DFT results

Q: What does HISS give for substitutional Zn on an Si site near the amorphous SiO2/amorphous InGaZnO4 interface (at a depth of 2.1 Å in amorphous SiO2 from interface 2, 4-fold coordinated by O) (remark: one site in one model; a metastable level in HSE06; includes a wider rearrangement of the stack; not converged with the cell's size; the same calculation in HSE06 missed its lab check)?
A: The transition level above valence band of amorphous InGaZnO4 (-1/-2) is 2.28 eV.